First-principles data

Calculations on the (110) surface of Rb2TiBr6 (space group Fm-3m) (ending in 2 Br over Rb2TiBr2, from the bulk band edges) with r2SCAN+rVV10 yield an electron affinity of 5.01 eV.
Calculations on the (001) surface of La2Al2Ge3 (space group C2/m) (ending in Ge over Al) with r²SCAN yield a work function of 4.24 eV.
With r2SCAN with HSE06 band edges, we obtain for sulfur on the cadmium site in Cd2S3Zn (space group Imm2) a unpaired electrons (charge +2) of 0.00, a unpaired electrons (charge +1) of 1, a unpaired electrons (charge 0) of 0.00 and a unpaired electrons (charge -2) of 0.00.
With r²SCAN, we obtain for scandium at the hafnium position next to zirconium at the hafnium position in monoclinic HfO2 a lowest energy found relative to the nearest pair (charge -1, 4.54 Å apart) of 0.01 eV.
Calculations on cobalt at the tungsten position in MoS4W (space group P-6m2) with r2SCAN+rVV10 with HSE06 band edges yield a zero phonon line (hole capture at charge -1) of 0.85 eV, a relaxation energy (hole capture at charge -1) of 0.06 eV, an emission peak if radiative (hole capture at charge -1) of 0.79 eV and an emission width at 300 K (hole capture at charge -1) of 0.13 eV.
Calculations on fluorine at the tellurium position in Ag2GeS2Te (space group Imm2) with r2SCAN+rVV10 with HSE06 band edges yield a unpaired electrons (charge +1) of 0.00, a unpaired electrons (charge 0) of 1 and a unpaired electrons (charge -1) of 0.00.
Calculations on N5Sr2W2 (1 0 0) (space group C2/m) (top layer N, then W) with r²SCAN yield a tensile surface stress averaged over directions of 3.8 N/m.
With r2SCAN with HSE06 band edges, we obtain for zinc on the strontium site in FPSrZn (space group P4/nmm) a transition level above valence band (0/-1) of 1.06 eV, a transition level below conduction band (0/-1) of 0.65 eV, a transition level above valence band (-1/-2) of 1.39 eV and a transition level below conduction band (-1/-2) of 0.32 eV.
With r2SCAN with HSE06 band edges, we obtain for lithium at the mercury position in BeHgS2 (space group Pna2_1) (in the growth regime where the defect forms most readily) a formation energy with Fermi level at valence band top (charge +1) of 0.21 eV and a formation energy with Fermi level at valence band top (charge -1) of 1.16 eV.
With r²SCAN, we obtain for Ge2Ir2La (1 0 0) (space group P4/nmm) (top layer Ge2Ir2La, then Ge2Ir2La) a work function of 4.02 eV.
With r2SCAN with HSE06 band edges, we obtain for N on O's site in BiZn2VO6 (space group P-1) (site 2i at 0.44 0.62 0.19) a zero phonon line (electron capture at charge 0) of 2.78 eV, a relaxation energy (electron capture at charge 0) of 0.80 eV, a mean phonon energy (electron capture at charge 0) of 71 meV, a lower bound on the Huang Rhys factor (electron capture at charge 0) of 11.2, a classical barrier to nonradiative capture (electron capture at charge 0) of 1.24 eV and an emission peak if radiative (electron capture at charge 0) of 1.98 eV.
Calculations on aluminum at the silicon position next to silicon on the nitrogen site in beta-N4Si3 with HSE06 (remark: Al_Si–Si_N(+4) may not be converged) yield a binding energy (positive if they attract) (Al_Si(0) + Si_N(+2) + 2 h⁺ → Al_Si–Si_N(+4)) of 3.56 eV.